Computed values

r²SCAN run on Cu5Si2S7 in C2, neutral S interstitial, 28-atom cell finished: maximum atomic displacement in the host lattice = 0.872 Å